Calculated properties

At the HSE06 on r2SCAN geometries level, an O atom (bonded to 2 In and 1 Zn; 2.37 Å from the defect) at interstitial H (charge +1; as a hydroxyl; nearest metals Zn at 2.3 Å, Zn at 2.5 Å, In at 2.5 Å, In at 2.6 Å and In at 2.8 Å) in amorphous InGaZnO$_4$ (a-InGaZnO$_4$) (remark: such values missed their lab check; a learned potential made the glass) shows a NQCC C_Q for ¹⁷O of 3.31 MHz.